Simulation summary

CoNi2Ga intermetallic in P4/mmm
functional: DFT (PBEsol)
DOS within ~0.2 eV of EF: 1.075 states/eV per atom
mean carrier speed at the Fermi energy: 2.078 10⁵ m/s
spin polarization around the Fermi energy: -68.85 %
largest atomic spin magnetic moment: 1.231 Bohr magnetons